r2SCAN gives YNi₂Ga (P6₃/mmc, No. 194) a volume of 16.3 Å³/atom. rVV10 predicts that Mo2SeTe3 (Pm) (-1.5% uniaxial strain along [100]) has a volume of 25.7 Å³/atom. r2SCAN predicts that Fe2Ni2In (R-3m) has a volume of 13.0 Å³/atom. PBEsol+D3(BJ)+U predicts that ordered Mg₀.₅Cd₀.₂₅Zn₀.₂₅Se (I-42m, No. 121) has a volume of 24.7 Å³/atom. PBEsol gives RbLiHgSe₂ (I-4m2, No. 119) a volume of 26.2 Å³/atom. HSE06 predicts that Ag₂CuAsTe₄ (I-4, No. 82) ((110) plane strained biaxially by -1%) has a volume of 29.6 Å³/atom. HSE06 predicts that NiCr₂SnO₆ (R3, No. 146) has a volume of 10.3 Å³/atom. PBEsol gives Al2CO (P-4m2) (+4.5% biaxial strain in the (001) plane) a volume of 11.3 Å³/atom. r2SCAN predicts that SnAu2InSb2 (P-4m2) has a volume of 25.7 Å³/atom. r2SCAN predicts that AuAlS₂ (I-42d, No. 122) has a volume of 20.8 Å³/atom. EAM (force field) predicts that ZrAg3 (P63/mmc) has a volume of 18.4 Å³/atom. r2SCAN gives ScInSe₂ (Amm2, No. 38) a volume of 23.0 Å³/atom. PET-OMAD-S (machine-learned potential) predicts that SrGaAlTeSe₃ (Aem2, No. 39) has a volume of 27.5 Å³/atom. GFN1-xTB (tight binding) predicts that ordered Sn₀.₅Ge₀.₂₅Si₀.₂₅ (P-4m2, No. 115) (8 GPa) has a volume of 25.3 Å³/atom. OFR2 gives ordered GaP₀.₄As₀.₆ (Imm2, No. 44) a volume of 21.4 Å³/atom. PET-OMat-S (machine-learned potential) gives CoNi₃Ga₄Ge₄ (I-42m, No. 121) a volume of 14.8 Å³/atom.